{"formula": "In2SbSe5", "sg": "P2/c", "xc": "r2SCAN+rVV10", "density [g/cm³]": 5.59, "energy above competing phases [meV/atom]": 31, "cohesive energy [eV/atom]": 3.19, "states at Fermi level [per eV per atom]": 0.09}
{"formula": "Rh2Pd3Bi4", "sg": "#11", "xc": "r2SCAN+rVV10", "density [g/cm³]": 12.24, "energy above competing phases [meV/atom]": 59, "cohesive energy [eV/atom]": 4.10, "states at Fermi level [per eV per atom]": 0.56}
{"formula": "molybdenum monoxide", "sg": "#2", "case": "spin polarization neglected", "xc": "DFT-r2SCAN", "density [g/cm³]": 7.75, "cohesive energy [eV/atom]": 5.72, "states at Fermi level [per eV per atom]": 0.297}
{"formula": "Na12Co4O(CO3)8Cl3", "sg": "#2", "xc": "r2SCAN+U", "density [g/cm³]": 2.75, "energy above competing phases [meV/atom]": 42}
{"formula": "Ni2Ga2O5", "sg": "C2/m", "xc": "r2SCAN+U", "density [g/cm³]": 6.23, "energy above competing phases [meV/atom]": 41}
{"formula": "Ga2ZrO3", "sg": "#147", "xc": "DFT-r2SCAN", "density [g/cm³]": 4.62, "energy above competing phases [meV/atom]": 388, "cohesive energy [eV/atom]": 5.39}
{"formula": "GdIn2O4", "sg": "P63cm", "xc": "DFT-r2SCAN", "density [g/cm³]": 7.31, "energy above competing phases [meV/atom]": 83, "cohesive energy [eV/atom]": 5.24}
{"formula": "Be3B6C2", "sg": "R-3c", "xc": "DFT-r2SCAN", "density [g/cm³]": 2.22, "energy above competing phases [meV/atom]": 540, "cohesive energy [eV/atom]": 5.48, "states at Fermi level [per eV per atom]": 0.06}
{"formula": "D019 Co3Pt", "xc": "DFT-r2SCAN", "density [g/cm³]": 12.88, "energy above competing phases [meV/atom]": -49, "cohesive energy [eV/atom]": 5.08, "states at Fermi level [per eV per atom]": 0.49}
{"formula": "Li4ZnBeO4", "sg": "I-42m", "xc": "DFT-r2SCAN", "density [g/cm³]": 3.30, "energy above competing phases [meV/atom]": 200, "cohesive energy [eV/atom]": 4.22}
{"formula": "SrBi2NiSe5", "sg": "#143", "xc": "DFT-r2SCAN", "density [g/cm³]": 6.22, "energy above competing phases [meV/atom]": 74, "cohesive energy [eV/atom]": 3.40, "states at Fermi level [per eV per atom]": 0.39}
{"formula": "SrAlO2F", "sg": "#11", "xc": "DFT-r2SCAN", "density [g/cm³]": 4.32, "energy above competing phases [meV/atom]": 92, "cohesive energy [eV/atom]": 5.91}
{"formula": "Mn2O(AsO4)", "sg": "#15", "xc": "r2SCAN+U", "density [g/cm³]": 4.43}
{"formula": "Hf3ZrCrFeAl6", "sg": "#6", "xc": "DFT-r2SCAN", "density [g/cm³]": 7.31, "energy above competing phases [meV/atom]": 11, "cohesive energy [eV/atom]": 4.99, "states at Fermi level [per eV per atom]": 0.52}
{"formula": "V6Fe12Ga5Ge", "sg": "#65", "xc": "DFT-r2SCAN", "density [g/cm³]": 7.99, "energy above competing phases [meV/atom]": 34, "cohesive energy [eV/atom]": 4.42, "states at Fermi level [per eV per atom]": 0.37}
{"formula": "CaAlSn5", "sg": "#36", "xc": "DFT-r2SCAN", "density [g/cm³]": 5.28, "energy above competing phases [meV/atom]": 141, "cohesive energy [eV/atom]": 3.23, "states at Fermi level [per eV per atom]": 0.36}